NiAl (Pm3̄m, No. 221), Cu_Al at the (110) APB, R = 1/2[11̄1], after in-plane sliding away from the ideal structure; RPBE on r2SCAN geometries (remark: not checked against measurements); segregation energy (on the site nearest the fault plane, negative if bound): -0.106 eV